{"formula": "InLa2Si2", "sg": "#55", "case": "(100) face, terminated by half a plane of La over Si", "xc": "r2SCAN", "E_surf [J m-2]": 0.88}
{"formula": "Sr4V3O10", "sg": "I4/mmm", "case": "(001) surface, ending in O over Sr", "xc": "r2SCAN", "E_surf [J m-2]": 0.71}
{"formula": "CuFeMnGe2", "sg": "#51", "case": "(100) face, terminated by half a plane of FeGe2 over MnCu", "xc": "r2SCAN", "E_surf [J m-2]": 1.34}
{"formula": "NbInBa4O8", "sg": "#65", "case": "(100) face, terminated by 2 O over Ba4InNbO4", "xc": "r2SCAN", "E_surf [J m-2]": 0.98}
{"formula": "Ti5Si4", "sg": "Pnma", "case": "(010) surface, ending in Si over Ti", "xc": "r2SCAN", "E_surf [J m-2]": 1.91}
{"formula": "gold(I) iodide", "sg": "#138", "case": "(001) face, terminated by I over 2 Au", "xc": "r2SCAN+rVV10", "E_surf [J m-2]": 0.15}
{"formula": "Na2Ni(SeO4)2·2H2O", "sg": "#2", "case": "(01-1) face, terminated by Na over H", "xc": "r2SCAN+U", "E_surf [J m-2]": 0.33}
{"formula": "CaTe2O5", "sg": "#14", "case": "(100) face, terminated by O over Te", "xc": "r2SCAN", "E_surf [J m-2]": 0.33}